According to PBEsol, the surface step with line direction [0001] on the (10-10) plane of Co (cobalt) in P63/mmc (unreconstructed, terrace ending in a close pair of planes, one layer high, from the vicinal (4-1-30) surface with terraces 8.6 Å wide, lowest-energy edge termination in PBEsol, whose least coordinated atom is Co with 7 neighbours) has a reduction in step energy per period due to relaxation of 55 meV, an excess broken bonds over the flat terrace per repeat unit of the step edge (bond length ≤ 2.92 Å) of 3, a step-edge repeat length of 3.96 Å and a height difference between adjacent terraces of 2.13 Å.